First-principles data

compound & space group & method & remark & calculated E_gap [eV] & observed \\
\hline
CaHfO₃ (calcium hafnium oxide) & No. 148 & DD-r2SCANH with spin-orbit coupling & - & 7.93 & - \\
Cu₂HgGeTe₂Se₂ & No. 5 & HSE06+D3 & - & 0.58 & - \\
trigonal lithium metaniobate & - & TASK & - & 4.47 & band gap = 4.0 eV (approximate) \\
HoICl₂ & No. 12 & HSE06 & 4f levels left out & 4.53 & - \\